Calculations on Sc on Ga's site next to a vacancy of Ga in wurtzite GaN (P63mc) (charge -2, spin 1/2, about C1 symmetry, nucleus: Ga with 4 N at 1.92 to 1.96 Å, 1.92 Å from the atom with the most spin, the lower in isotropic coupling's size of 2 such) with HSE06 yield a ⁶⁹Ga quadrupole coupling constant of 14.5 MHz, a nuclear quadrupole coupling asymmetry η of 0.16, a spin density integrated over the atom's Voronoi cell of -0.005 electrons, an atomic s spin population ρ_s (PAW sphere) of -0.006 electrons, a site-projected net spin of p character (PAW sphere) of -0.011 electrons and a d-orbital spin population in the atom's PAW sphere of 0.009 electrons.